1. gas-phase conversion of MoI4 to Mo(NH2NH)I3 via protonolysis by N2H4 with release of HI: r2SCAN-D4//ωB97X-D3(BJ) (remark: the same calculation in ωB97M-V missed its lab check on activation energies; the saddle lies below the separated products) H(TS) − H(separated reactants) at 298 K on the triplet (S = 1) surface -23.3 kJ mol⁻¹
2. oxidative addition [Rh(Me-amd)(CO)2] + PH3 → [RhH(Me-amd)(PH2)(CO)2] in the gas phase, Me-amd: N,N'-dimethylacetamidinate: PW6B95-D3(BJ)//ωB97X-D3(BJ) (remark: the same calculation in ωB97M-V missed its lab check on activation energies) enthalpy of activation at 298 K (singlet pathway, from separated reactants) 65.8 kJ mol⁻¹
3. gas-phase abstraction from Ga(C2H5)3 by atomic chlorine to form Ga(CH3CH)(C2H5)2 and HCl: PW6B95-D3(BJ)//ωB97X-D3(BJ) (remark: the same calculation in ωB97M-V missed its lab check on activation energies; the saddle lies below the separated products) doublet TS enthalpy relative to isolated reactants (T = 298 K) -64.5 kJ mol⁻¹
4. the gas-phase ligand exchange Mo(CH2CHCH2)Cp(CO)2 + SiH2Cl2 → MoHCp(CO)2 + SiHCl2CH2CHCH2: ωB97M-V//ωB97X-D3(BJ) (remark: not checked against measurements; part of the path wasn't followed, so the barrier may be higher) enthalpy of activation at 298 K (singlet pathway, from separated reactants) 135.0 kJ mol⁻¹